formula	case	theory	remark	result
OSG network (SiCOH) of composition Si32C16O48H32 whose bridging units are 25% CH2	one HF molecule, at the transition state in one cell's bottleneck window, ringed by 7 silicon, 1 carbon and 6 oxygen atoms, centered 2 Å from the nearest atom of the unperturbed matrix, closest approach 1.45 Å between hydrogen and oxygen	r2SCAN+rVV10	the glass is a bond-switching model	Bader charge of the molecule -0.07 e; bond length in the molecule 0.964 Å; largest displacement of an atom of the glass 0.65 Å; strain energy of the glass 0.38 eV
Co(0001) (clean surface)	full inhibitor layer of ethanol (bound by EtOH → C2H5O* + ½ H2), surface cell area 1.47 nm², 5.4 molecules nm⁻²	optB88-vdW//r2SCAN+rVV10	r2SCAN+rVV10 missed its lab check on layers' densities and losses	mean reaction energy per molecule -0.83 eV; reaction energy of putting back the most weakly held molecule -0.66 eV
gas-phase dissociation Se(vinyl)2 → Se(vinyl) + C2H3	-	ωB97M-V//ωB97X-D3(BJ)	not checked against measurements	bond dissociation energy at 0 K 2.99 eV
threefold-coordinated Si atom bonded to two Si and one O, close to the interface of HfO2/SiO2 on Si(001)	0.5 Å into the Si from interface 4, the lower (001) face of Si against SiO2, total charge +1, reaction: Si-H → bare Si + H on a nearby anion	HISS	one path at one site in one model; the products have a lower arrangement; the same calculation in HSE06 missed its lab check	energy of the final state relative to the neutral passivated site alone and a hole at the valence edge of Si 1.97 eV